First-principles data

1. bare Pt(111) slab, surface Pt atom (bonded to H and 9 Pt; level with the adsorbate-free surface's top heavy atom; one of 3 alike) beside the adsorbed product of the step SiHMe3 → SiMe3* + H*, coverage = 0.94/nm2: r2SCAN+rVV10 (remark: the program warned about the relaxation's electronic state; the product may have lower forms) length of the Pt–H bond 1.86 angstrom, shortest Pt–Pt bond 2.75 angstrom, longest Pt-Pt bond distance 2.85 angstrom